First-principles data

the reaction cyclo[CH(SiCl3)CHCHCHCH]* → cyclo[CH(SiCl2)CHCHCHCH]* + Cl* on Si-terminated TiSi(210) (axes b < c < a)
functional: RPBE//rev-vdW-DF2
remark: the reactant is unbound in this method, so this means little
activation barrier from the adsorbed reactant: 1.30 eV

dissociation of adsorbed SiF3CH3 into adsorbed SiF2CH3 and F on the Ni/Si-terminated NiSi(111) surface
functional: RPBE//rev-vdW-DF2
remark: the reactant is unbound in this method, so this means little
activation barrier from the adsorbed reactant: 1.10 eV